At the rev-vdW-DF2//r²SCAN+rVV10 level, tris(dimethylamino)silane adsorbed on a full inhibitor layer of butanethiol (bound by BuSH → C4H9S* + ½ H2; 6.1 per nm²) on clean W(110) surface (1.48 nm² cell) (remark: not checked against measurements) shows an adsorption energy of the intact molecule, negative when bound of -0.40 eV.
At the optB88-vdW//r²SCAN+rVV10 level, tricarbonyl(trimethylenemethane)ruthenium adsorbed on a full inhibitor layer of butanethiol (bound by BuSH + F* → C4H9S* + HF; 4.2 per nm²), less one molecule per cell, on amorphous HfO2 with 6.7 F per nm² (1.19 nm² cell) (remark: not checked against measurements; one patch of a glass that a learned potential made; the slab has a lower form) shows an adsorption energy of the intact molecule, negative when bound of -0.95 eV.